DFT results

PBEsol gives Al₂ScLaO₆ (space group No. 44) a calculated VBM–CBM gap of 3.7 eV.

PET-OMat-S (machine-learned potential) gives CaMgCo2Al8 (space group Cmmm) (+1% biaxial strain in the (001) plane) a volume per atom of 18 Å3/atom.

PET-OMat-S+D3(BJ) (machine-learned potential) gives In₂O₃ (indium(III) oxide) (space group No. 160) a softest optical mode frequency at q = 0 (negative if unstable) of 90.21 cm^-1.

PBEsol predicts that LiAlO₂ (lithium aluminum oxide) (space group No. 92) has an electron effective mass m* of 0.47 m_0.